Calculated properties

compound	symmetry	system	theory	remark	result
Ca$_{3}$GeN$_{3}$	#148	-	HSE	-	calculated energy gap between occupied and unoccupied states 1.251 eV
wurtz-stannite GaCd$_{2}$AgS$_{4}$	-	Ge$_{S}$ (site 1 of 3), 1 in 16	evGW0@r²SCAN	-	calculated energy gap between occupied and unoccupied states 1.132 eV
MoCuO$_{4}$-III	-	H$_{O}$ (next to 1 Cu and 2 Mo), 12.5% H	HSE	not the ground state	calculated energy gap between occupied and unoccupied states 1.535 eV; net μ$_{spin}$ per cell 1 μB; maximum local spin moment 0.765 μB
cubic Mg$_{2}$Si	-	Ga$_{Mg}$, 1 in 16	GGA-PBEsol	-	calculated energy gap between occupied and unoccupied states 0.000 eV
Y$_{4}$Sb$_{3}$Bi	#221	V$_{Y}^{×}$ (next to 6 Sb), 32-atom cell	HSE	-	calculated energy gap between occupied and unoccupied states 0.000 eV
YScO2	R-3m	neutral Y-on-Sc antisite, 28-atom cell	HSE	-	calculated energy gap between occupied and unoccupied states 0.000 eV
scheelite-type MoCaO$_{4}$	-	Er$_{Mo}$, 1 in 8	DD-RSH-CAM	-	calculated energy gap between occupied and unoccupied states 2.113 eV; net μ$_{spin}$ per cell 6 μB; maximum local spin moment 2.981 μB
Al$_{3}$GaInSb$_{5}$	#44	Sb$_{i}^{×}$, 50-atom cell	TM	-	calculated energy gap between occupied and unoccupied states 0.000 eV
MgBi2O6	P42/mnm	As substituting for Bi, 12.5% As	optB88-vdW	-	calculated energy gap between occupied and unoccupied states 0.000 eV
1T-PtS$_{2}$	-	Sb$_{S}$, 2.78% Sb	vdW-DF3-opt2	-	calculated energy gap between occupied and unoccupied states 0.000 eV
RuY$_{3}$I$_{3}$	#11	-	vdW-DF3-opt1	-	calculated energy gap between occupied and unoccupied states 0.000 eV
AlIn$_{3}$N$_{4}$	#6	V$_{Al}^{×}$ (site 1 of 2), 32-atom cell	GGA-PBEsol	doubtful: the moment doesn't fit the electron count, so bands are partly filled on this k-mesh	calculated energy gap between occupied and unoccupied states 0.000 eV
NpNa$_{4}$O$_{5}$	#87	-	TPSSh	-	calculated energy gap between occupied and unoccupied states 2.968 eV; maximum local spin moment 1.209 μB
ZnRuSc$_{4}$	#123	Zn$_{Ru}^{×}$, 24-atom cell	MS1	-	calculated energy gap between occupied and unoccupied states 0.000 eV
NaAgCl6	P-1	neutral Na interstitial, 32-atom cell	DD-RSH-CAM	-	calculated energy gap between occupied and unoccupied states 0.611 eV; net μ$_{spin}$ per cell 1 μB; maximum local spin moment 0.421 μB
Hg$_{2}$Cd$_{2}$SeTe$_{3}$	#25	As$_{Te}$ (site 1 of 2), 1 in 12	vdW-DF3-opt2	-	calculated energy gap between occupied and unoccupied states 0.000 eV